Simulation summary

MnNiCu$_{2}$(100) slab (space group #119), film thickness 5.4 Å / HSE (remark: doubtful: it includes the strain energy of another functional's geometry) / γ$_{surf}$: 1.47 J/m²
PdAuAg(100) slab (space group #5), film thickness 4.6 Å / PET-MAD-S 1.6 (machine-learned potential) / γ$_{surf}$: 1.10 J/m²
CaAuGa (space group C2/m), (001) surface, 10.7 Å film / PET-MAD-S 1.6 (machine-learned potential) / γ$_{surf}$: 0.65 J/m²
TiMo2Al2 (space group P4/mbm), (100) surface, 13.5 Å film / rev-vdW-DF2 (remark: doubtful: it includes the strain energy of another functional's geometry) / γ$_{surf}$: 2.79 J/m²
ZrCuSi2 (space group P4/nmm), (100) surface, 3.7 Å film / rev-vdW-DF2 (remark: doubtful: it includes the strain energy of another functional's geometry) / γ$_{surf}$: 1.89 J/m²
calcium hexafluorotitanate(001) slab (space group #225), film thickness 16.5 Å / LDA / γ$_{surf}$: 0.39 J/m²
La$_{2}$Cu$_{2}$GeSn(11-20) slab (space group #187), film thickness 6.6 Å / PET-MAD-S 1.6 (machine-learned potential) / γ$_{surf}$: 1.28 J/m²
V$_{4}$Pd(010) slab (space group #69), film thickness 6.4 Å / PET-OMat-S (machine-learned potential) / γ$_{surf}$: 2.28 J/m²
In3Al2PAs4 (space group Imm2), (100) surface, 6.2 Å film / SevenNet-0 (machine-learned potential) / γ$_{surf}$: 0.50 J/m²
RhNi$_{4}$(110) slab (space group #139), film thickness 3.6 Å / HSE12s (remark: doubtful: it includes the strain energy of another functional's geometry) / γ$_{surf}$: 1.00 J/m²
MgZr$_{4}$Cu(101) slab (space group #123), film thickness 12.1 Å / EAM (force field) / γ$_{surf}$: 1.74 J/m²
ZrAu$_{2}$(110) slab (space group #139), film thickness 7.5 Å / PET-MAD-S 1.6 (machine-learned potential) / γ$_{surf}$: 1.36 J/m²
Ag$_{3}$Cu(100) slab (space group #129), film thickness 8.5 Å / GGA-PBEsol / γ$_{surf}$: 1.32 J/m²
LaAuGe(11-20) slab (space group #187), film thickness 11.0 Å / r²SCAN / γ$_{surf}$: 1.18 J/m²
BeCdSSe(11-20) slab (space group #156), film thickness 17.1 Å / LDA (remark: doubtful: it includes the strain energy of another functional's geometry) / γ$_{surf}$: 0.09 J/m²
TiPdSi(010) slab (space group #62), film thickness 7.5 Å / HSE (remark: doubtful: it includes the strain energy of another functional's geometry) / γ$_{surf}$: 2.37 J/m²
AuIn$_{4}$Sb(11-20) slab (space group #166), film thickness 4.6 Å / r2SCAN+SOC (remark: doubtful: it includes the strain energy of another functional's geometry) / γ$_{surf}$: 0.49 J/m²
α-tellurium dioxide(101) slab (space group #92), film thickness 12.2 Å / HISS (remark: doubtful: it includes the strain energy of another functional's geometry) / γ$_{surf}$: 0.31 J/m²
Ca$_{4}$Pd$_{2}$Au(0001) slab (space group #166), film thickness 8.1 Å / HSE (remark: doubtful: it includes the strain energy of another functional's geometry) / γ$_{surf}$: 0.49 J/m²
CoPdGe$_{2}$Si$_{2}$(11-20) slab (space group #160), film thickness 7.9 Å / MACE-MPA-0 (machine-learned potential) / γ$_{surf}$: 1.00 J/m²
barium zirconate(10-10) slab (space group #167), film thickness 6.8 Å / rigid-ion Morse (force field) (remark: doubtful) / γ$_{surf}$: 2.34 J/m²
Sr2SbSnP (space group P21/m), (010) surface, 13.2 Å film / PET-OMat-S (machine-learned potential) / γ$_{surf}$: 0.51 J/m²
Y$_{3}$IrAg$_{2}$(10-10) slab (space group #164), film thickness 4.3 Å / vdW-DF3-opt2 (remark: doubtful: it includes the strain energy of another functional's geometry) / γ$_{surf}$: 1.33 J/m²
Mn$_{2}$Co$_{3}$Al(010) slab (space group #65), film thickness 17.8 Å / PET-OMat-S (machine-learned potential) / γ$_{surf}$: 2.61 J/m²